HSE06-D3(BJ)//r2SCAN+rVV10 predicts that the reaction SiHCl3(g) → SiHCl2* + Cl* (dissociative adsorption) at two neighbouring top atoms (bare Si and bare Si) on otherwise H-covered Si(111) (1.15 nm² cell) (remark: r2SCAN+rVV10 missed its lab check on barriers) has an activation barrier (from the adsorbed state) of 0.30 eV, a transition-state energy (relative to the separated reactants) of -0.22 eV, a reverse barrier of 2.58 eV and an overall barrier (largest rise from any state to a later one) of 0.30 eV. rev-vdW-DF2 gives the band of the umbrella of CH3 bonded to C (one mode per cell) at the reacting site after the step OH* + EtSH → SEt* + H2O on hydroxylated m-HfO<sub>2</sub>(-111) surface (OH coverage: 2.3 nm⁻² terminal, 2.3 nm⁻² bridging) (1.3 nm² surface cell) (remark: not checked against measurements; the product may have lower forms) an infrared intensity (per cell, field normal to the surface) of 0.1 km/mol. PBE0-D3(BJ) on r2SCAN+rVV10 geometries predicts that the reaction Si-O + HBr → Si-Br + H-O of one molecule with one Si-O bond in organosilicate glass (SiCOH) with 25% of the bridging O atoms replaced by CH<sub>2</sub> (Si<sub>32</sub>C<sub>16</sub>O<sub>48</sub>H<sub>32</sub> supercell) (one bond chosen as representative, 1.62 Å long, coordination 4 O at the attacked Si and 2 Si at the leaving O, angle at that O 144°) (remark: the glass is a bond-switching model) has a theoretical gap of the cell at Γ (before the molecule comes) of 7.01 eV and a theoretical gap of the cell at Γ (with the molecule beside it, before it reacts) of 6.94 eV. PBEsol ΔSCF on r2SCAN+rVV10 geometries predicts that a C atom (bonded to O and Co) of intact adsorbed CoCp(CO)2 on bare TiN(100) (coverage 0.86 per nm²) (remark: not checked against measurements; partly dissociated, with a bond stretched by over 18%) has a core-level C 1s binding-energy shift (relative to C bonded to O and Co in gaseous CoCp(CO)2, after adding the adsorbate-free surface's work function) of -3.83 eV. r2SCAN+rVV10 gives Mg-doped wurtzite ZnS with Mg on 8.33% of cation sites (fully relaxed Zn<sub>44</sub>Mg<sub>4</sub>S<sub>48</sub> supercell, one special quasi-random structure) a mean Born effective charge of Zn (perpendicular to c) of 1.92 e, a mean Born effective charge of Zn (along c) of 2.01 e, a mean Born effective charge of Mg (perpendicular to c) of 1.94 e, a mean Born effective charge of Mg (along c) of 2.03 e, a mean Born effective charge of S (perpendicular to c) of -1.92 e and a mean Born effective charge of S (along c) of -2.02 e. RPBE//rev-vdW-DF2 predicts that the surface reaction AlH(CH<sub>3</sub>)<sub>2</sub>Br* + TiBr<sub>3</sub>* → Al(CH<sub>3</sub>)<sub>2</sub>Br* + TiHBr<sub>3</sub>* on the Al-terminated γ-TiAl(110) surface (remark: this method puts whole depositions too far uphill; a bond is so stretched that an adsorbate may be little more than its pieces; may include the slab's own magnetism) has a reaction energy (each species adsorbed separately) of -0.50 eV. r2SCAN+rVV10//rev-vdW-DF2 predicts that the reaction Ir(acac)3* + H* → Ir(acac)2* + Hacac* on Si-terminated IrSi(011) (axes b < a < c) (Hacac: acetylacetone (enol), acac: acetylacetonate) (remark: the same calculation in rev-vdW-DF2 missed its lab check; only an estimate, as no saddle converged) has an activation barrier from the separately adsorbed reactants of 2.11 eV. HSE06 gives tantalum on the boron site in h-boron nitride a zero phonon line (hole capture at charge 0) of 3.11 eV, a relaxation energy (hole capture at charge 0) of 0.52 eV, a mean phonon energy (hole capture at charge 0) of 112 meV, a lower bound on the Huang Rhys factor (hole capture at charge 0) of 4.6, a classical barrier to nonradiative capture (hole capture at charge 0) of 3.19 eV and an emission peak if radiative (hole capture at charge 0) of 2.58 eV. RPBE//r2SCAN+rVV10 predicts that the reaction N-WCl4* + NH3 → N-WCl3(NH2)* + HCl (co-reactant's ligand exchange; following N-H* + WCl5 → N-WCl4* + HCl; the grafted W is bonded to one N of the surface; one surface proton has also moved) on β-Si<sub>3</sub>N<sub>4</sub> (0001) surface with NH<sub>2</sub> and NH densities of 6.0 and 6.0 nm⁻², respectively (1.50 nm² supercell) (remark: r2SCAN+rVV10 missed its lab check on barriers) has an activation barrier (from the adsorbed state) of 0.99 eV, a transition-state energy (relative to the separated reactants) of 0.57 eV, a reverse barrier (from an intermediate) of 0.58 eV and an overall barrier (largest rise from any state to a later one, desorption included) of 1.09 eV. r2SCAN+rVV10//rev-vdW-DF2 predicts that the reaction CH3CH2C* → CH3CHC* + H* on Co/Si-terminated CoSi(100) (remark: not checked against measurements; the slab's lower magnetic state isn't used) has a reaction energy (each species adsorbed separately) of 0.46 eV. optB88-vdW//rev-vdW-DF2 gives the reaction MoCp2Cl2* + Al(CH3)2* → MoCp2Cl* + Al(CH3)2Cl* on Mo(110) (remark: this method puts whole depositions too far uphill) a reaction energy (each species adsorbed separately) of -2.69 eV. CCSD(T)//ωB97X-D3(BJ) gives gaseous HNC (name: hydrogen isocyanide) a vertical ionization energy of 12.05 eV and an adiabatic ionization energy of 12.02 eV.